{"compound": "BaNa₂NCl", "space_group": "P4/mmm, tetragonal", "method": "PET-OMat-S (machine-learned potential)", "remark": "without LO-TO splitting", "highest zone-center phonon [cm⁻¹]": 360}